Computed values

WCrS2Se2 (space group P3m1), N substituting for S (next to 3 Cr), 1 in 8; LDA (remark: doubtful); net spin magnetic moment per cell: 0.120 μ_B; max. atomic spin moment m<sub>s</sub>: 0.048 μ_B
gamma-InSe (space group R3m), sheet, 2 layers; LDA; hole effective mass m<sub>h</sub>* harmonically averaged over directions: 1.723 m_0
Sb<sub>4</sub>SeS<sub>3</sub>Te<sub>2</sub> (space group Pm, no. 6); r2SCAN+D4; computed electronic band gap: 0.60 eV
Ag<sub>3</sub>Ge (11-20) surface (space group P-6m2, no. 187), 5.7 Å thick layer; PBE (remark: doubtful); DOS near E<sub>F</sub> (about ±0.2 eV): 0.316 states/eV per atom
Fe2CoCu (space group Pmmm); LDA; formation energy per atom: 0.11 eV/atom
AgCl (silver chloride), (001) thin film, around 11 Å in thickness; LDA; ionization energy: 5.86 eV
GaAlP<sub>2</sub> (100) surface (space group Pmn2<sub>1</sub>, no. 31), 7.7 Å thick layer; PBEsol; E<sub>vac</sub> − E<sub>CBM</sub>: 3.91 eV
PdPtAs<sub>4</sub> (space group P2<sub>1</sub>/c, no. 14); PET-OMAD-S (machine-learned potential); formation energy per atom: -0.43 eV/atom